DFT results

formula	space group	system	method	remark	result	observed
AlCo$_{2}$Nb	P4/mmm, #123	using the MoCo$_{2}$Al cell parameters	PBE	-	mean distance to the nearest neighbour 2.487 Å; mean distance from the Nb site to its 12 nearest neighbours 2.671 Å	-
Sn$_{6}$AgCuAu$_{4}$	P3m1, #156	-	PBE+D3(BJ)	-	density of states within about 0.4 eV of the Fermi level 0.338 states/eV per atom	-
Ni$_{2}$Ge$_{3}$	P$\bar{3}$m1, #164	-	PBE	-	density of states within about 0.2 eV of the Fermi level 0.548 states/eV per atom; Drude plasma energy (mean over directions) 6.470 eV; Drude plasma energy (in the basal plane) 6.398 eV; Drude plasma energy (along c) 6.611 eV; resistivity times mean free path, ρλ (mean over directions) 8.300 10⁻¹⁶ Ω m²; resistivity times mean free path, ρλ (in the basal plane) 8.495 10⁻¹⁶ Ω m²	-
PtCuAl2	P21	+3.6% shear strain between [100] and [010]	PBEsol	-	mean distance to the nearest neighbour 2.526 Å; shortest distance from Cu to its first shell of neighbours 2.515 Å; longest distance from Cu to its first shell of neighbours 3.098 Å	-
Li2TaNbO6	C2	+1% uniaxial strain along [010]	PBEsol	-	hole mass (harmonic mean over directions) 1.415 m_e; energy relative to the unstrained cell 0.456 meV/atom; uniaxial stress, positive in tension 1.628 GPa	-
CrMnP2S6	C2	+1.5% biaxial strain in the (001) plane	HSE06	-	net moment 0.9 μB/atom	-
CdCl$_{2}$	-	isolated sheet	HSE06@PBE	-	calculated band gap 5.3 eV	-
tetragonal WSrO$_{4}$	-	+3.6% [001] uniaxial strain, lateral dimensions fixed	optB88-vdW	-	hole mass (harmonic mean over directions) 2.530 m_e	-
CdI2-type HfSe$_{2}$	-	sheared by +2.4% between the [11$\bar{2}$0] and [0001] axes	PBE0	-	calculated band gap 1.6 eV	unstrained HfSe2 (P-3m1): band gap = 1.1 eV
NbTaC$_{2}$	P$\bar{6}$m2, #187	P = 5 GPa, initial space group P3m1	PBE	-	volume 13 Å³/atom	-
Pd$_{3}$CoGeSi$_{3}$	Pm, #6	-	PET-OMat-S (machine-learned potential)	-	energy of formation -0.5 eV/atom	-
Na3RbF4	Imma	Imma order with 50% unlike pairs	PBE	doubtful	hole mass (harmonic mean over directions) 1.819 m_e	-